{"formula": "rock-salt MgO with 2 Ga on Mg sites and 1 Mg vacancy in a 16-formula-unit supercell", "case": "lowest-energy config. found, stress = 0, SG I4/mmm, pseudocubic a ≤ b ≤ c", "xc": "DFT-PBEsol", "remark": "the same calculation in r2SCAN+rVV10 missed its lab check", "soft-mode frequency along the a axis [cm^-1]": 351, "frequency of the soft mode polarized along b [cm^-1]": 351, "frequency of the soft mode polarized along c [cm^-1]": 150, "fractional soft-mode contribution to ε_ion along a": 0.16, "fractional soft-mode contribution to ε_ion along b": 0.16, "relative contribution of the soft mode to the lattice dielectric constant along c": 0.37}
{"formula": "16-formula-unit rock-salt MgO supercell with 2 Ge_Mg and 2 V_Mg", "case": "lowest-energy config. found, stress = 0, SG P4mm, pseudocubic a ≤ b ≤ c", "xc": "DFT-PBEsol", "remark": "the same calculation in r2SCAN+rVV10 missed its lab check; functionals disagree on whether it's polar", "soft-mode frequency along the a axis [cm^-1]": 128, "frequency of the soft mode polarized along b [cm^-1]": 315, "frequency of the soft mode polarized along c [cm^-1]": 315, "fractional soft-mode contribution to ε_ion along a": 0.61, "fractional soft-mode contribution to ε_ion along b": 0.11, "relative contribution of the soft mode to the lattice dielectric constant along c": 0.11}
{"formula": "perovskite BaTiO3/BaZrO3 (111) superlattice", "case": "2/2 cation monolayers per period, unstressed, P1 phase, a ≤ b ≤ c in pseudocubic notation", "xc": "DFT-PBEsol", "remark": "the same calculation in r2SCAN+rVV10 missed its lab check; functionals disagree on whether it's polar; the cell is polar, so this may be a frozen ferroelectric's response", "soft-mode frequency along the a axis [cm^-1]": 43, "frequency of the soft mode polarized along b [cm^-1]": 43, "frequency of the soft mode polarized along c [cm^-1]": 43, "fractional soft-mode contribution to ε_ion along a": 0.94, "fractional soft-mode contribution to ε_ion along b": 0.36, "relative contribution of the soft mode to the lattice dielectric constant along c": 0.16}
{"formula": "anatase TiO2 with 1 V for Ti and 1 N for O in 16 formula units", "case": "lowest arrangement found, stress-free, space group Pm, the ideal anatase cell's axes a ≤ b", "xc": "DFT-PBEsol", "remark": "the same calculation in r2SCAN+rVV10 missed its lab check", "soft-mode frequency along the a axis [cm^-1]": 234, "frequency of the soft mode polarized along b [cm^-1]": 226, "frequency of the soft mode polarized along c [cm^-1]": 326, "fractional soft-mode contribution to ε_ion along a": 0.77, "fractional soft-mode contribution to ε_ion along b": 0.10, "relative contribution of the soft mode to the lattice dielectric constant along c": 0.56}
{"formula": "SrZrO3 perovskite with 1 Zr on Sr sites and 1 strontium vacancy per 8 f.u.", "case": "energetically lowest arrangement found, zero-stress geometry, Pmm2, pseudocubic a ≤ b ≤ c (a shortest, c longest)", "xc": "r2SCAN+rVV10", "remark": "this method missed its lab check; the cell is polar, so this may be a frozen ferroelectric's response", "soft-mode frequency along the a axis [cm^-1]": 48, "frequency of the soft mode polarized along b [cm^-1]": 79, "frequency of the soft mode polarized along c [cm^-1]": 200, "fractional soft-mode contribution to ε_ion along a": 0.41, "fractional soft-mode contribution to ε_ion along b": 0.13, "relative contribution of the soft mode to the lattice dielectric constant along c": 0.22}
{"formula": "Ca-site-substituted CaTiO3 in the perovskite structure (1 Pb per 8 f.u.)", "case": "σ = 0, Pm, pseudocubic axes sorted a ≤ b ≤ c", "xc": "DFT (LDA)", "remark": "the same calculation in r2SCAN+rVV10 missed its lab check; the perovskite cell's tilts and polarity may come from its cation order; the cell is polar, so this may be a frozen ferroelectric's response", "soft-mode frequency along the a axis [cm^-1]": 85, "frequency of the soft mode polarized along b [cm^-1]": 84, "frequency of the soft mode polarized along c [cm^-1]": 111, "fractional soft-mode contribution to ε_ion along a": 0.16, "fractional soft-mode contribution to ε_ion along b": 0.36, "relative contribution of the soft mode to the lattice dielectric constant along c": 0.19}
{"formula": "anatase TiO2 supercell of 16 formula units with 1 Be and 2 Sb substituting for Ti", "case": "lowest-energy config. found, stress σ = 0, s.g. P1, ideal anatase axes a ≤ b", "xc": "r2SCAN+rVV10", "remark": "this method missed its lab check; the cell is polar, so this may be a frozen ferroelectric's response", "soft-mode frequency along the a axis [cm^-1]": 260, "frequency of the soft mode polarized along b [cm^-1]": 266, "frequency of the soft mode polarized along c [cm^-1]": 327, "fractional soft-mode contribution to ε_ion along a": 0.27, "fractional soft-mode contribution to ε_ion along b": 0.41, "relative contribution of the soft mode to the lattice dielectric constant along c": 0.14}
{"formula": "PbTiO3 in its perovskite form", "case": "epitaxial (110) film, misfit strain -2%, Pm symmetry, a ≤ b in pseudocubic notation", "xc": "DFT (LDA)", "remark": "the same calculation in r2SCAN+rVV10 missed its lab check; the cell is polar, so this may be a frozen ferroelectric's response; one mode may be slightly unstable; r2SCAN+rVV10 missed a lab check of how strain shifts anatase's soft mode", "soft-mode frequency along the a axis [cm^-1]": 74, "frequency of the soft mode polarized along b [cm^-1]": 74, "frequency of the soft mode polarized along c [cm^-1]": 72, "fractional soft-mode contribution to ε_ion along a": 0.78, "fractional soft-mode contribution to ε_ion along b": 0.68, "relative contribution of the soft mode to the lattice dielectric constant along c": 0.81}
{"formula": "perovskite NaTaO3", "case": "(110) film at 0% biaxial strain, space group P-1, pseudocubic axes a ≤ b", "xc": "DFT-PBEsol", "remark": "the same calculation in r2SCAN+rVV10 missed its lab check; r2SCAN+rVV10 missed a lab check of how strain shifts anatase's soft mode; the soft mode is very sensitive to the pseudopotentials", "soft-mode frequency along the a axis [cm^-1]": 81, "frequency of the soft mode polarized along b [cm^-1]": 98, "frequency of the soft mode polarized along c [cm^-1]": 81, "fractional soft-mode contribution to ε_ion along a": 0.39, "fractional soft-mode contribution to ε_ion along b": 0.89, "relative contribution of the soft mode to the lattice dielectric constant along c": 0.63}
{"formula": "perovskite SrZrO3 with 1 Mg_Zr and 1 W_Zr substitutions in 8 formula units", "case": "lowest-energy config. found, stress = 0, SG P-1, pseudocubic a ≤ b ≤ c", "xc": "DFT (LDA)", "remark": "the same calculation in r2SCAN+rVV10 missed its lab check", "soft-mode frequency along the a axis [cm^-1]": 88, "frequency of the soft mode polarized along b [cm^-1]": 93, "frequency of the soft mode polarized along c [cm^-1]": 139, "fractional soft-mode contribution to ε_ion along a": 0.20, "fractional soft-mode contribution to ε_ion along b": 0.15, "relative contribution of the soft mode to the lattice dielectric constant along c": 0.15}